Computed values

According to r2SCAN, BiPd in Cmcm, No. 63 has a calculated bandgap energy of 0.00 eV. In experiments on BiPd (orthorhombic, Cmc21), the band gap is 0 eV (a metal, no gap).
At the VASP (PBEsol with hybrid band edges) level, WSe2, doped with 10^20.7 cm⁻³ Nb, grown at 600 °C with anion share 0.7 (remark: an upper limit) shows a common logarithm of the compensating charge per cubic centimetre of 12.
At the DFT code (PBEsol) level, InSe: monolayer InSe with 1 Au and 2 O added, and 1 Se removed, structure f363b7 shows an energy change from the start of -3.27 eV.
According to r2SCAN, CrCa₂₆S₂₇ in I4/mmm, No. 139 has a density ρ of 2.64 g/cc, an energy relative to the most stable decomposition products of 15 meV per atom and a cohesive energy of 4.93 eV atom⁻¹.
At the PET-MAD, by classical dynamics level, LuCoO3 in P21/m (element: O, temperature: 1200, vacancies: 2) shows a log₁₀ of the MD-simulated 1200 K O ionic conductivity σ (O vacancy fraction 2%, universal MLIP, may be an upper limit) of -0.88 S/cm and an Ea for O diffusion (2% O-site vacancies, uMLIP-MD) of 0.28 eV.
At the DFT code (LDA) level, Sn-containing Si(001) at +1% strain in equilibrium with a reservoir of I at Δμ = 0 eV shows a clearing potential Δμ_clear of -1.21 eV, an averaged surface stress of -0.0840 N/m and a distance to the nearest phase boundary of 1.2 eV.
According to r²SCAN+rVV10, InBaCsTe₃ in C2/m, No. 12 has a formation energy per atom of -1.27 eV atom⁻¹.
At the r²SCAN+rVV10 level, TiHCl in R-3m shows an energy cost of exfoliation per unit area (ΔE_exf) of 18.6 meV/Å^2.
At the r²SCAN, with faces that a learned potential relaxed and DFT didn't level, neodymium borate (NdBO₃) in P2₁/m, No. 11 shows a nanoparticle formation energy ΔEf at a size of 5 nm, using slab models relaxed only with a machine-learned interatomic potential of -3.189 eV atom⁻¹.
According to PBEsol, Sn₂Co₂FeS₂ in C2/m, No. 12 has a calculated bandgap energy of 0.00 eV.
At the HSE06 level, ScKCl₂F₂ in P4/mmm, No. 123 shows a calculated Eg^dir of 6.14 eV.
According to r2SCAN, Ni₄YCsAs₄ in P4/mmm, No. 123 has a magnetization M of 0.00 μB/atom.
At the DFT code (r²SCAN) level, ZnTe-based alloy (MgTe fraction: 20%, dopant: P, doping level: 10^17.9/cm³, growth temp.: 750 °C, anion share: 0.55) shows a log10 hole carrier concentration (cm-3) of 17.67, a log10 of the solubility limit in cm⁻³ of 19.40 and a supersaturation expressed as a chemical potential difference of -0.596 eV.
According to the study of doping limits (r²SCAN+rVV10, against HSE06's band edges), GaZn₂Se₃I in P1, No. 1 has a p-type pinning level E_pin − E_VBM of 0.72 eV, an n-type dopability limit below the conduction-band minimum (CBM) of 0.88 eV and a doping limit (lesser of n-type and p-type) of 0.72 eV.
At the learned potential, on a structure that it relaxed and DFT didn't level, the (10-10) facet of CuNi₄Sc in P-6m2, No. 187 shows a N adsorption energy from a machine-learned potential (geometry optimized with that potential, not DFT) of -1.32 eV.
According to our DFT code (PBE), TiN on nitride planes Al·Al·Al·Al·Al·Al·Al·Al·Al·Ga on GaN at −2.2% strain, In in channel plane 4 (remark: planes in order from the GaN) has a ns of 23.5 10¹²/cm², an avg. barrier height of 1.89 eV, a minimum rumpling of a nitride plane of 0.61 Å, an electron gas depth of 8.14 Å and a subband energy separation of 1.17 eV.
At the r2SCAN level, the (001) facet of Ir₂KB₂ in I4/mmm, No. 139 shows an E_vac − EF of 1.22 eV.
According to the study of a defect in DD-RSH-CAM (on r²SCAN's structures), O vacancy in hexagonal Y2O2S in P-3m1 has a defect acceptor ionization energy EA − EV from DD-RSH-CAM of 4.44 eV, a DD-RSH-CAM depth of the defect's deepest level from the nearer band edge of 2.35 eV and an EC − ED of the anion vacancy (DD-RSH-CAM) of 1.57 eV.
At the r²SCAN+rVV10 level, the (101) surface of CdSb2O6 in P42/mnm shows a surface energy γ of 1.42 J m⁻².
According to VASP (PBE), a 1-µm-thick AlP layer doped at 1 × 10¹⁵ cm⁻³ has a breakdown voltage of 57.2 V and an electron impact ionization threshold of 3.20 eV.
At the vdW-DF-cx level, thorium nitride chloride (ThNCl) in P4/nmm, No. 129 shows a density ρ of 8.22 g/cc and an energy relative to the most stable decomposition products of -296 meV per atom.
At the r²SCAN+rVV10 level, the (100) facet of ReYB₂ in Pnma, No. 62 shows a surface energy γ of 2.88 J m⁻².
According to r2SCAN, terbium trialuminide (TbAl₃) in R-3m, No. 166 has a density ρ of 5.14 g/cc, an energy relative to the most stable decomposition products of 10 meV per atom and a DOS(EF) of 0.32 per eV per atom. As measured, TbAl3 (hexagonal) has a density of 5.124 g/cm³ (X-ray density).
At the DFT code (r²SCAN, Freysoldt) level, fourfold vacancy in Y2O3 at Δμ(O) = −4 eV shows a first-electron trap depth of 2.44 eV, a relaxation energy E_rel of the first electron of 0.899 eV, a correlation energy (U) of 1.14 eV and a binding energy (BE) of 0.000 eV.
At the PBE level, the (211) surface of LaIr in Pm-3m shows a surface energy γ of 0.81 J m⁻².
According to r²SCAN+rVV10, BiRhTe in P213 has a magnetization M of 0.00 μB/atom.
According to r2SCAN, hexagonal Laves phase Ru₂Y has a magnitude of the spin polarization at the Fermi level of 11 %.
According to r2SCAN, Al₃Zr₂ in Fdd2, No. 43 has a mean atomic volume of 18.6 Å³ per atom.
At the r2SCAN level, Ni₂Gd₃B₂N₃ in I4/mmm, No. 139 (remark: the magnetic order is undecided) shows a magnetization M of 0.70 μB/atom.
At the r2SCAN level, ZnSc₃O in Pm-3m, No. 221 shows a mean atomic volume of 16.4 Å³ per atom.
At the r2SCAN level, AlCoO₃ in R3c, No. 161 (no spin) shows a mean atomic volume of 8.5 Å³ per atom.
At the PBEsol level, aluminum orthoarsenate (AlAsO₄) in Cmcm, No. 63 shows a density ρ of 4.36 g/cc. Experiment gives AlAsO4 (P3121) a density of 3.25 g/cm³.